First-principles data

formula	space group	method	remark	ΔE_mix vs. I4/mcm InTe and I4/mcm GaTe [meV atom⁻¹]
ordered In0.75Ga0.25Te	I422, #97	DFT-LDA	doubtful: the cell and its end members may not have kept one structure	25.70